Ba2Pd3 [Cmce], (021) facet | DFT (r2SCAN) | electron work function: 1.9 eV
rock-salt YBi [Fm-3m], (100) surface | DFT (r2SCAN) | electron work function: 4.0 eV